Calculated properties

Formula; Symmetry; Case; Functional; Expansion normal to the fault plane [angstrom]
silicon carbide; P6₃mc, No. 186; single Shockley stacking fault (1SSF) (3,1) on the (0001) plane, 4H structure, Zhdanov numbers read going to the Si-terminated face, 10×10²⁰ conduction electrons per cubic centimetre; r²SCAN; -0.004